Simulation summary

single Zn interstitial in borosilicate glass containing four B per 15 Si atoms, +2 charge state, Fermi level at the middle of the gap, averaged over supercells using the most stable site in each
functional: DD-PBE0 on r2SCAN geometries
remark: not checked against measurements; the glass is a bond-switching model
solution energy (atomic Zn reference): 0.40 eV

surface-fluorinated β-Ga2O3(010), 11.6 F nm⁻², ligand transfer F* + AlH(CH3)2 → H* + AlF(CH3)2, which hands H to a top Ga atom (originally bonded to 3 F and 2 O), A = 1.37 nm² per surface cell
functional: HSE06-D3(BJ)//r2SCAN+rVV10
remark: not checked against measurements; the surface is metastable, as it has a lower form
adsorption energy before reaction (negative if bound): -2.75 eV
ΔE_rxn (separated reactants → separated products): -1.29 eV
energy of the adsorbed products relative to the separated reactants, before desorption: -2.43 eV
desorption energy of the product molecule: 1.14 eV

rhombohedral AgSbTe2 (space group R-3m), r²SCAN geometry
functional: HSE06 + Boltzmann transport with a constant mean free path
remark: the same calculation in r2SCAN missed its lab check; without dispersion, so weakly bound layers or chains may lie too far apart; the lattice has imaginary phonons at 295 K in one or more functionals; the mean Hall coefficient's sign depends on the scattering that is assumed
ordinary low-field Hall coefficient R_H for B ∥ a at 295 K (negative for electrons): 11.3 ×10⁻¹⁰ m³/C
ordinary weak-field Hall coefficient at 295 K with the field along the c axis (negative for electron-like carriers): 24.8 ×10⁻¹⁰ m³/C
ordinary Hall effect (OHE) coefficient averaged over orientations at 295 K (weak field, negative for electrons): 15.8 ×10⁻¹⁰ m³/C

the gas-phase reaction Ca(NEt2)2 → CaH(NEt2) + EtN=CHMe
functional: transition-state theory on r2SCAN-D4//PBE0-D3(BJ)
remark: not checked against measurements; the saddle lies below the separated products
lg(k∞/s⁻¹) at T = 200 °C: 2.0
lg(k∞/s⁻¹) at T = 300 °C: 5.3
lg(k∞/s⁻¹) at T = 400 °C: 6.9

single water molecule incorporated molecularly or as two hydroxyl groups in amorphous indium gallium zinc oxide (In:Ga:Zn = 2:1:3)
functional: r²SCAN
remark: a learned potential made the glass; not checked against measurements, and a related check on crystals missed
standard deviation over sites beside voids of the energy as two hydroxyls less that as the whole molecule: 0.49 eV

the sublimation In2(C6H14NO)2(Me)4(s) → In2(C6H14NO)2(Me)4(g) (C6H14NO has SMILES CNCC(C)(C)C[O-]), molecular crystal, space group P21/c, 2 formula units per primitive cell, hypothetical packing copied from the Al analogue
functional: r2SCAN-D4//rev-vdW-DF2
remark: the same calculation in rev-vdW-DF2 missed its lab check on differences between like compounds
electronic sublimation energy (no vibrational corrections): 128.3 kJ/mol
Δ_subH at 298 K (approximated by static Δ_subE − 2RT): 123.3 kJ/mol
static sublimation energy (D4 dispersion term only): 79.6 kJ/mol

rs-GaN doped with 6.25 cat.% Be and compensated by V_N on 2.08% of the N sites, zero stress, one Ga45Be3N47 special quasirandom structure (SQS)
functional: HSE06 on r2SCAN+rVV10 geometries
remark: not checked against measurements
VBM relative to wurtzite, aligned at the anions: 0.13 eV
CBM relative to wurtzite CBM (aligned at the anions): 0.10 eV

the aqueous cleavage of the Si-O bond of SiF3-OSiH3 (a cluster model of SiO2) by OH⁻, 3 further explicit waters, etchant at 1 mol/L, associative path
functional: LC-ωPBE-D3(BJ)/SMD//B3LYP-D4
remark: this method missed its lab check; the change with temperature is unreliable
decadic logarithm of the Eyring–Polanyi rate per bond in s⁻¹ at 80 °C with etchant at 1 mol dm⁻³: 3.2

surface-bound MoI3 on silicon-terminated Mo5Si3(110)
functional: rev-vdW-DF2
shortest adsorbate-to-substrate Mo–Si bond distance: 2.44 Å
shortest bond from adsorbate Mo to surface Mo: 2.92 Å
shortest adsorbate-to-substrate I–Mo bond distance: 2.78 Å
longest Mo-I bond length in the adsorbate: 2.92 Å

isolated slab with 8 metal-atom layers built from bulk P21/c HfO2 in the (110) orientation, H2O uptake: 3 per 38 Å² per face
functional: r2SCAN+rVV10
remark: not checked against measurements
interlayer separation Δz between cation planes 1 and 2 (plane 1 at the surface, two-face average): 1.554 Å
interlayer separation Δz between cation planes 2 and 3 (plane 1 at the surface, two-face average): 2.062 Å
interlayer separation Δz between cation planes 3 and 4 (plane 1 at the surface, two-face average): 1.533 Å
interlayer separation Δz between cation planes 4 and 5 (plane 1 at the surface, two-face average): 2.082 Å

Sc atom dissolved interstitially in amorphous SiO2, +3 charge state, Fermi level at the middle of the gap, averaged over supercells using the most stable site in each
functional: PBEsol on r2SCAN geometries
remark: not checked against measurements; a learned potential made the glass
formation energy with μ_Sc = E(bulk Sc): 1.59 eV
solution energy (atomic Sc reference): -2.94 eV

gaseous Cu(OMe)2⁺, cation of: dimethoxocopper
functional: ωB97M-V//ωB97X-D3(BJ)
remark: a ground state's spin is unsure
multiplicity of the electronic ground state: 3

the gas-phase reaction C6H5NH2 + Si(OCH3)(OSiH3)3 → Si(OH)(OSiH3)3 + C6H5NHCH3, second reactant: a molecular model of a methoxy group; surface modeled: silica
functional: ωB97M-V//ωB97X-D3(BJ)
κ_Eckart (highest TS, 100 °C): 1.4
κ_Eckart (highest TS, 200 °C): 1.2
κ_Eckart (highest TS, 300 °C): 1.1
κ_Eckart (highest TS, 400 °C): 1.1

B2 RuAl (space group Pm-3m), substitutional Fe impurity at the Ru site (Fe_Ru)
functional: PBEsol
remark: not checked against measurements
defect relaxation volume: -1.4 Å³
solute local moment: 2.0 μ_B
defect-induced change in total magnetic moment: 2.1 μ_B
slope of the defect formation energy versus biaxial strain in the (001) plane (tensile positive): 20 meV/%
strain derivative of the defect formation energy under uniaxial tension along [100]: 7 meV/%

N(CH3)2 adsorbate on the Al/Co-terminated CoAl(110) facet
functional: optB88-vdW//rev-vdW-DF2
remark: the same calculation in rev-vdW-DF2 missed its lab check
formation energy w.r.t. CH4(g) + NH3(g) + H2(g): 1.16 eV

Ru(EtCp)2 adsorbed on bare β-Mo2N(001), coverage 0.69 per nm², intact
functional: rev-vdW-DF2
remark: partly dissociated, with a bond stretched by over 18%; the surface is metastable, as it has a lower form
shortest Ru(adsorbate)-Mo(surface) bond length: 2.67 Å